{"compound": "gaseous NbOF2", "system": "name: difluorooxoniobium", "method": "ωB97M-V//ωB97X-D3(BJ)", "remark": "not checked against measurements", "vertical ionization energy [eV]": 9.18, "adiabatic ionisation energy [eV]": 8.83, "vertical EA [eV]": 1.47, "EA (adiabatic) [eV]": 1.59, "anion vertical electron detachment energy (VEDE) [eV]": 1.68}
{"compound": "gaseous SiH3(NC4H8)", "system": "name: (pyrrolidino)silane", "method": "ωB97M-V//ωB97X-D3(BJ)", "remark": "not checked against measurements", "vertical ionization energy [eV]": 8.41, "adiabatic ionisation energy [eV]": 7.76}
{"compound": "gaseous Mo(CO)4(CNMe)", "system": "name: tetracarbonyl(methyl isocyanide)molybdenum", "method": "ωB97M-V//ωB97X-D3(BJ)", "vertical ionization energy [eV]": 7.32}
{"compound": "gaseous Ru(NH2)2", "system": "name: diamidoruthenium", "method": "PBE0-D3(BJ)//ωB97X-D3(BJ)", "remark": "not checked against measurements; a ground state's spin is unsure", "vertical ionization energy [eV]": 7.50, "adiabatic ionisation energy [eV]": 7.28, "vertical EA [eV]": 0.53}
{"compound": "gaseous CuCp(PMe3)", "system": "name: (cyclopentadienyl)(trimethylphosphine)copper", "method": "PBE0-D3(BJ)//ωB97X-D3(BJ)", "remark": "not checked against measurements", "vertical ionization energy [eV]": 6.89, "adiabatic ionisation energy [eV]": 6.68}
{"compound": "gaseous Zn(NHMe)", "system": "name: (methylamido)zinc", "method": "CCSD(T)//ωB97X-D3(BJ)", "remark": "not checked against measurements", "vertical ionization energy [eV]": 7.85, "vertical EA [eV]": 1.16, "EA (adiabatic) [eV]": 1.30, "anion vertical electron detachment energy (VEDE) [eV]": 1.48}
{"compound": "gaseous TiCp(NMe2)3", "system": "name: (cyclopentadienyl)tris(dimethylamido)titanium", "method": "B2GP-PLYP-D3(BJ)//ωB97X-D3(BJ)", "remark": "not checked against measurements", "vertical ionization energy [eV]": 6.94, "adiabatic ionisation energy [eV]": 6.47, "EA (adiabatic) [eV]": 0.28, "anion vertical electron detachment energy (VEDE) [eV]": 0.64}
{"compound": "gaseous YH(NHMe)2", "system": "name: hydridobis(methylamido)yttrium", "method": "PBE0-D3(BJ)//ωB97X-D3(BJ)", "remark": "not checked against measurements", "vertical ionization energy [eV]": 7.84, "adiabatic ionisation energy [eV]": 7.47, "EA (adiabatic) [eV]": 0.45, "anion vertical electron detachment energy (VEDE) [eV]": 0.72}
{"compound": "gaseous GeOF", "system": "name: fluorooxogermanium", "method": "PBE0-D3(BJ)//ωB97X-D3(BJ)", "remark": "not checked against measurements", "vertical ionization energy [eV]": 11.15, "adiabatic ionisation energy [eV]": 10.37, "vertical EA [eV]": 2.97, "EA (adiabatic) [eV]": 3.17, "anion vertical electron detachment energy (VEDE) [eV]": 3.36}
{"compound": "gaseous IrMe(CO)3", "system": "name: tricarbonyl(methyl)iridium", "method": "r2SCAN-D4//ωB97X-D3(BJ)", "remark": "not checked against measurements", "vertical ionization energy [eV]": 8.63, "adiabatic ionisation energy [eV]": 8.61, "vertical EA [eV]": 1.22, "EA (adiabatic) [eV]": 1.49, "anion vertical electron detachment energy (VEDE) [eV]": 1.49}
{"compound": "gaseous SiH3(NHtBu)", "system": "name: (tert-butylamino)silane", "method": "B2GP-PLYP-D3(BJ)//ωB97X-D3(BJ)", "remark": "not checked against measurements", "vertical ionization energy [eV]": 8.79, "adiabatic ionisation energy [eV]": 8.31}
{"compound": "gaseous PbS", "system": "name: lead monosulfide", "method": "CCSD(T)//ωB97X-D3(BJ)", "remark": "not checked against measurements", "vertical ionization energy [eV]": 9.19, "adiabatic ionisation energy [eV]": 8.87, "vertical EA [eV]": 0.90, "EA (adiabatic) [eV]": 1.06, "anion vertical electron detachment energy (VEDE) [eV]": 1.07}
{"compound": "gaseous PHF2", "system": "name: difluorophosphine", "method": "PBE0-D3(BJ)//ωB97X-D3(BJ)", "vertical ionization energy [eV]": 10.80}
{"compound": "gaseous NFBr2", "system": "name: dibromofluoroamine", "method": "r2SCAN-D4//ωB97X-D3(BJ)", "remark": "this method's mean absolute error is over its lab check's limit", "vertical ionization energy [eV]": 10.21}
{"compound": "gaseous ZnH(NMe2)", "system": "name: (dimethylamido)hydridozinc", "method": "r2SCAN-D4//ωB97X-D3(BJ)", "remark": "not checked against measurements", "vertical ionization energy [eV]": 7.55, "adiabatic ionisation energy [eV]": 7.39}
{"compound": "gaseous SO2(OH)", "system": "name: hydroxodioxosulfur", "method": "r2SCAN-D4//ωB97X-D3(BJ)", "remark": "not checked against measurements", "vertical ionization energy [eV]": 10.80, "adiabatic ionisation energy [eV]": 9.62, "vertical EA [eV]": 2.03, "EA (adiabatic) [eV]": 2.97, "anion vertical electron detachment energy (VEDE) [eV]": 3.54}
{"compound": "gaseous InMe(OMe)2", "system": "name: dimethoxo(methyl)indium", "method": "CCSD(T)//ωB97X-D3(BJ)", "remark": "not checked against measurements", "vertical ionization energy [eV]": 9.49, "adiabatic ionisation energy [eV]": 8.66, "EA (adiabatic) [eV]": 0.95, "anion vertical electron detachment energy (VEDE) [eV]": 1.88}
{"compound": "gaseous Sn(O2CH)2", "system": "name: bis(formato)tin", "method": "B2GP-PLYP-D3(BJ)//ωB97X-D3(BJ)", "remark": "not checked against measurements", "vertical ionization energy [eV]": 9.76, "adiabatic ionisation energy [eV]": 9.35, "EA (adiabatic, to the rearranged anion) [eV]": 1.01, "vertical detachment energy of the isomerized anion [eV]": 1.91}
{"compound": "gaseous Al(tBu)Cl2", "system": "name: (tert-butyl)dichloroaluminium", "method": "B2GP-PLYP-D3(BJ)//ωB97X-D3(BJ)", "vertical ionization energy [eV]": 9.59, "adiabatic ionisation energy [eV]": 8.67}
{"compound": "gaseous AlMeI2", "system": "name: diiodo(methyl)aluminium", "method": "CCSD(T)//ωB97X-D3(BJ)", "vertical ionization energy [eV]": 9.52, "adiabatic ionisation energy [eV]": 9.20}
{"compound": "gaseous HfCl2Br", "system": "name: bromodichlorohafnium", "method": "r2SCAN-D4//ωB97X-D3(BJ)", "remark": "not checked against measurements", "vertical ionization energy [eV]": 8.01, "adiabatic ionisation energy [eV]": 7.71, "vertical EA [eV]": 1.11, "EA (adiabatic) [eV]": 1.12, "anion vertical electron detachment energy (VEDE) [eV]": 1.24}
{"compound": "gaseous IrCp(C2Me2)(CO)", "system": "name: (2-butyne)(carbonyl)(cyclopentadienyl)iridium", "method": "PBE0-D3(BJ)//ωB97X-D3(BJ)", "remark": "not checked against measurements", "vertical ionization energy [eV]": 7.28, "adiabatic ionisation energy [eV]": 6.81, "EA (adiabatic, to the rearranged anion) [eV]": 0.25, "vertical detachment energy of the isomerized anion [eV]": 2.12}
{"compound": "gaseous IrCp(CO)(PF3)", "system": "name: carbonyl(cyclopentadienyl)(trifluorophosphine)iridium", "method": "PBE0-D3(BJ)//ωB97X-D3(BJ)", "remark": "not checked against measurements", "vertical ionization energy [eV]": 7.74, "adiabatic ionisation energy [eV]": 7.38, "EA (adiabatic) [eV]": 0.43, "anion vertical electron detachment energy (VEDE) [eV]": 1.57}
{"compound": "gaseous BMe2(iPr)", "system": "name: isopropyldimethylborane", "method": "B2GP-PLYP-D3(BJ)//ωB97X-D3(BJ)", "vertical ionization energy [eV]": 9.93, "adiabatic ionisation energy [eV]": 8.89}
{"compound": "gaseous GaOF", "system": "name: fluorooxogallium", "method": "CCSD(T)//ωB97X-D3(BJ)", "remark": "not checked against measurements", "vertical ionization energy [eV]": 10.98, "adiabatic ionisation energy [eV]": 10.74, "vertical EA [eV]": 0.89, "EA (adiabatic) [eV]": 1.67, "anion vertical electron detachment energy (VEDE) [eV]": 2.61}
{"compound": "gaseous CF2ClCF2Cl", "system": "name: 1,2-dichlorotetrafluoroethane", "method": "r2SCAN-D4//ωB97X-D3(BJ)", "remark": "this method's mean absolute error is over its lab check's limit", "vertical ionization energy [eV]": 11.63}
{"compound": "gaseous ZnMe(GeH3)", "system": "name: (germyl)(methyl)zinc", "method": "r2SCAN-D4//ωB97X-D3(BJ)", "remark": "not checked against measurements", "vertical ionization energy [eV]": 8.89, "adiabatic ionisation energy [eV]": 8.41, "EA (adiabatic) [eV]": 0.14, "anion vertical electron detachment energy (VEDE) [eV]": 0.88}
{"compound": "gaseous AlOBr", "system": "name: bromooxoaluminium", "method": "CCSD(T)//ωB97X-D3(BJ)", "remark": "not checked against measurements", "vertical ionization energy [eV]": 10.16, "adiabatic ionisation energy [eV]": 9.88, "vertical EA [eV]": 0.96, "EA (adiabatic) [eV]": 1.72, "anion vertical electron detachment energy (VEDE) [eV]": 2.48}
{"compound": "gaseous SiCl3I", "system": "name: trichloroiodosilane", "method": "r2SCAN-D4//ωB97X-D3(BJ)", "remark": "this method's mean absolute error is over its lab check's limit", "vertical ionization energy [eV]": 9.90}
{"compound": "gaseous Si(nPr)(OMe)3", "system": "name: trimethoxy(propyl)silane", "method": "ωB97M-V//ωB97X-D3(BJ)", "remark": "not checked against measurements", "vertical ionization energy [eV]": 9.94, "adiabatic ionisation energy [eV]": 8.93}
{"compound": "gaseous Li(Me-amd)", "system": "name: (N,N'-dimethylacetamidinato)lithium", "method": "ωB97M-V//ωB97X-D3(BJ)", "remark": "not checked against measurements", "vertical ionization energy [eV]": 6.77, "adiabatic ionisation energy [eV]": 6.52}
{"compound": "gaseous SnH2", "system": "name: tin dihydride", "method": "B2GP-PLYP-D3(BJ)//ωB97X-D3(BJ)", "remark": "not checked against measurements", "vertical ionization energy [eV]": 8.96, "AIE (cation is a loosely bound fragment complex) [eV]": 7.62, "vertical EA [eV]": 1.08, "EA (adiabatic) [eV]": 1.11, "anion vertical electron detachment energy (VEDE) [eV]": 1.10}